Simulation summary

Compound & Symmetry & Functional & Root-mean-square displacement of Ni along one axis at 298 K [Å] & Root-mean-square displacement of Sc along one axis at 298 K [Å] & Root-mean-square displacement of Ta along one axis at 298 K [Å] & Root-mean-square displacement of O along one axis at 298 K [Å] \\
\hline
Ni$_{2}$ScTaO$_{6}$ & R3, no. 146 & r²SCAN+U & 0.067 & 0.065 & 0.056 & 0.072 \\